First-principles data

## HfSiO4 (I41/amd), Si on Hf's site next to Si on Hf's site, charge +2, C1 symmetry, local vibrational mode: the 2nd highest of 4 found about its light atoms, in a phonon gap
r2SCAN results
remark: further local modes may be missing
E_kin(atom)/E_kin(mode) for the other of the two Si atoms in the defect: 0.20
modal KE fraction (nearby Si, higher value of 2): 0.14
mode kinetic energy fraction on O at 1.68 Å from the defect's Si: 0.11
mode kinetic energy fraction on the smaller contributor of 2 nearby Si atoms: 0.10
mode KE fraction on one nearby O: 0.08
mode kinetic energy fraction on O at 1.60 Å from the defect Si atom (higher value of 2 such neighbors): 0.07

## cubic AsGa, N_{As}–Se_{As} pair, charge +1, Cs symmetry, local vibrational mode: the 2nd highest of 3
r2SCAN results
KE(defect N)/KE(mode): 0.94
angle between ⟨110⟩ and the displacement of the defect N atom: 0 deg

## wurtzite ZnO (P63mc), P on O's site, charge 0, Cs symmetry, local vibrational mode: the 2nd highest of 3, in a phonon gap
r2SCAN results
remark: may depend on the cell's size and k-points
KE(defect P)/KE(mode): 0.53
greater of the fractional contributions to the mode kinetic energy from the 2 Zn neighbours 2.25 Å away from the P of the defect: 0.10
kinetic energy fraction of the mode localized on the smaller contributor of the 2 Zn neighbors at 2.25 Å from the defect P: 0.07
angle between the c axis and the displacement of the defect P atom: 78 deg

## wurtzite GaN (P63mc), Ca_{Ga}–F_{i} pair, charge -2, Cs symmetry, local vibrational mode: the 6th highest of 8 found about its light atoms, in a phonon gap
r2SCAN results
remark: further local modes may be missing
KE(defect F)/KE(mode): 0.27
mode kinetic energy fraction on N at 2.40 Å from the defect's F: 0.25
fraction of the mode's kinetic energy on a nearby N atom (largest contribution among 3 such atoms): 0.09
fraction of the mode's kinetic energy on a nearby N atom (2nd largest contribution among 3 such atoms): 0.09
fraction of the mode's kinetic energy on a nearby N atom (3rd largest contribution among 3 such atoms): 0.07
squared amplitude of the normalized mass-weighted eigenvector on a Ca atom 2.07 Å from the defect F: 0.04

## rutile GeO2, V_{O}–H_{i} pair, charge +1, C2v symmetry, local vibrational mode: the 3rd highest of 3
r2SCAN results
remark: the H fills the vacancy
KE(defect H)/KE(mode): 0.94
angle between the c axis and the displacement of the defect H atom: 85 deg